Simulation summary

MoCoAl10 [R-3], +1.6% biaxial strain in the (0001) plane / EAM (force field) (remark: doubtful: it relaxed to a cell whose proportions differ from the given one's by over 8%) / strain-induced change in total energy: 3.653 meV/atom / average in-plane stress (tensile positive): 2.124 GPa
wurtzite GaSb, -1.5% uniaxial strain along [11-20], other dimensions held / PBEsol / strain-induced change in total energy: 2.152 meV/atom / σ_uniaxial (tensile > 0): -1.532 GPa
Li2TiWO6 [R3], -2.25% uniaxial strain along [0001], other dimensions held / PBE / strain-induced change in total energy: 4.149 meV/atom / σ_uniaxial (tensile > 0): -5.299 GPa
ordered PbSe0.5Te0.5 [P4/mmm], -0.75% uniaxial strain along [110] / PBE / strain-induced change in total energy: 0.660 meV/atom / σ_uniaxial (tensile > 0): -0.851 GPa
SrFeCO2 [P4/mmm], -4.5% uniaxial strain along [001], other dimensions held / PBEsol (remark: doubtful) / strain-induced change in total energy: 35.74 meV/atom
AuCu5I6 [P3m1], -2% biaxial strain in the (11-20) plane / PBEsol (remark: doubtful) / strain-induced change in total energy: 4.565 meV/atom
TiO2-II [Pbcn], -0.8% uniaxial strain along [001] / MACE-MPA-0 (machine-learned potential) / strain-induced change in total energy: 0.510 meV/atom / σ_uniaxial (tensile > 0): -1.932 GPa
w-InN, -3% biaxial strain in the (10-10) plane, other dimensions held / GFN1-xTB (tight binding) / strain-induced change in total energy: 18.57 meV/atom / average in-plane stress (tensile positive): -6.088 GPa